First-principles data

Within SOGGA, the FeNi₅ (110) surface (space group P4/mmm, no. 123) (slab thickness = 10.4 Å) is found to have a net magnetic moment μ of 1.01 Bohr magnetons per atom.
the CsCuF₃ (101) surface (space group P4/mbm, no. 127) (slab thickness = 10.0 Å) was studied in PBEsol, where its net magnetic moment μ equals 0.07 Bohr magnetons per atom.